First-principles data

formula & system & method & remark & result \\
\hline
N2H4* → 2 NH2* on Rh(111) with 1.9 EtCp/nm² preadsorbed & 1.57 nm² of surface per periodic cell & harmonic transition-state theory on r2SCAN+rVV10//rev-vdW-DF2 & the same calculation in rev-vdW-DF2 missed its lab check on clean surfaces' barriers; any barrier to entering the layer is left out; the slab's lower magnetic state isn't used & log10 γ (reaction probability per gas-phase collision with the surface, no blocking by the layer, 300 °C) 0.0 \\
Co(CO)3(NO)* dissociation to Co(CO)3* + NO* on Co-precovered CoAl(110) (Al/Co termination, 17.6 Co adatoms nm⁻²) & 0.91 nm² of surface per periodic cell & harmonic transition-state theory on r2SCAN+rVV10//rev-vdW-DF2 & the same calculation in rev-vdW-DF2 missed its lab check on clean surfaces' barriers; the energy of spin polarization is rev-vdW-DF2's; no saddle was found on the path; the slab's lower magnetic state isn't used; may be too fast, as any rise to the separated fragments isn't counted & reactive sticking coefficient at 300 °C (log10) 0.0 \\